Computed values

Hg₅S₂Se₃ (I-4m2) by DFT (PBE) => lowest optical phonon at the zone centre (negative if imaginary) 18.74 cm⁻¹